Computed values

Task: estimate the transition-state theory on HSE06-D3(BJ)//r²SCAN+rVV10 result for the reaction O-H* + RuCp2 → O-Ru(C5H5)* + CpH (RuCp2 = bis(cyclopentadienyl)ruthenium) at a full inhibitor layer of bis(dimethylamino)dimethylsilane (bound by SiMe2(NMe2)2 + H* → SiC4H12N* + C2H7N; 2.1 per nm²), less one molecule per cell, on amorphous SiO₂ with 4.1 OH/nm² (1.45 nm² periodic slab, gas held at 10 Pa) (remark: not checked against measurements; one patch of a glass that a learned potential made; the reference layer relaxed to a lower form; the slab has a lower form; with estimated vibrations).
Answer: log10 of the net turnover frequency in s⁻¹ at 150 °C, neglecting competing reactions -22.1, log10 of the net turnover frequency in s⁻¹ at 250 °C, neglecting competing reactions -18.1 and log10 of the net turnover frequency in s⁻¹ at 350 °C, neglecting competing reactions -15.3

Q: What does transition-state theory on ωB97M-V//r²SCAN+rVV10 give for the reaction [C6H4N3]* + HfCl4 → Cl* + [C6H4N3]HfCl3 at a full inhibitor layer of benzotriazole (bound by benzotriazole + NH2* → C6H4N3* + NH3; 3.4 per nm²), less one molecule per cell, on amorphous Si₃N₄ film surface with NH₂ and NH site densities of 4.3 and 4.3 nm⁻², respectively (1.16 nm² periodic slab, gas held at 10 Pa) (remark: not checked against measurements; an unconfirmed saddle; its edge-sharing tetrahedra may be unusually reactive; one patch of a glass that a learned potential made; the slab has a lower form; with estimated vibrations)?
A: The log10 of the net turnover frequency in s⁻¹ at 150 °C, neglecting competing reactions is -1.6, the log10 of the net turnover frequency in s⁻¹ at 250 °C, neglecting competing reactions is 2.5 and the log10 of the net turnover frequency in s⁻¹ at 350 °C, neglecting competing reactions is 3.4.

Task: estimate the transition-state theory on optB88-vdW//r²SCAN+rVV10 result for the reaction [C6H13S]* + MoO2Cl2 → Cl* + [C6H13S]MoO2Cl at a full inhibitor layer of hexanethiol (bound by HexSH + OH* → C6H13S* + H2O; 4.5 per nm²), less one molecule per cell, on amorphous Al₂O₃ with 7.2 OH/nm² (1.11 nm² periodic slab, gas held at 10 Pa) (remark: not checked against measurements; from a constrained structure, not a true saddle; one patch of a glass that a learned potential made; the products lie above the transition state; the separated products may be too high; the slab has a lower form; the top may be a constrained point on the way into the layer; with estimated vibrations).
Answer: log10 of the net turnover frequency in s⁻¹ at 250 °C, neglecting competing reactions -1.7, log10 of the net turnover frequency in s⁻¹ at 400 °C, neglecting competing reactions -1.4 and log10 of the net turnover frequency in s⁻¹ at 550 °C, neglecting competing reactions -1.1

Q: What does transition-state theory on rev-vdW-DF2//r²SCAN+rVV10 give for the reaction Si(nPr)(OMe)3 → Si(nPr)(OMe)2* + OMe* (Si(nPr)(OMe)3 = trimethoxy(propyl)silane) on clean (110) facet of W (1.13 nm² periodic slab, gas held at 10 Pa) (remark: this method missed its lab check on sticking probabilities; the adsorbed molecule has a nearly broken bond)?
A: The log10 of the net turnover frequency in s⁻¹ at 150 °C, neglecting competing reactions is 4.3, the log10 of the net turnover frequency in s⁻¹ at 250 °C, neglecting competing reactions is 4.3, the log10 of the net turnover frequency in s⁻¹ at 350 °C, neglecting competing reactions is 4.1 and the log10 of the net turnover frequency in s⁻¹ at 450 °C, neglecting competing reactions is 1.7.

Task: estimate the transition-state theory on optB88-vdW//r²SCAN+rVV10 result for the reaction Hf(NO3)4 → Hf(NO3)4* (between the inhibitors) at a full inhibitor layer of acetylacetone (enol) (bound by Hacac → C5H7O2* + ½ H2; 2.5 per nm²) on bare Ru(0001) (1.57 nm² cell, gas at 10 Pa) (remark: not checked against measurements; from a constrained structure, not a true saddle; other bonds change too; the adsorbed precursor is ionized, so this holds only at about one per cell; the inhibitors move aside, over an unknown barrier; the top may be a constrained point on the way into the layer; with estimated vibrations).
Answer: log10 of the net turnover frequency in s⁻¹ at 150 °C, neglecting competing reactions 1.1, log10 of the net turnover frequency in s⁻¹ at 250 °C, neglecting competing reactions 0.6 and log10 of the net turnover frequency in s⁻¹ at 350 °C, neglecting competing reactions 0.2

Task: estimate the transition-state theory on ωB97M-V//r²SCAN+rVV10 result for the reaction OH* + MeSH → SMe* + H2O (MeSH = methanethiol) on amorphous HfO₂ with 6.7 OH/nm² (1.19 nm² periodic slab, gas held at 10 Pa) (remark: r2SCAN+rVV10 missed its lab check on sticking probabilities; an unconfirmed saddle; one patch of a glass that a learned potential made; the product isn't quite the equation's; the saddle may be that of another motion; with estimated vibrations).
Answer: log10 of the net turnover frequency in s⁻¹ at 150 °C, neglecting competing reactions 1.7, log10 of the net turnover frequency in s⁻¹ at 250 °C, neglecting competing reactions 2.0, log10 of the net turnover frequency in s⁻¹ at 350 °C, neglecting competing reactions 2.0 and log10 of the net turnover frequency in s⁻¹ at 450 °C, neglecting competing reactions 1.9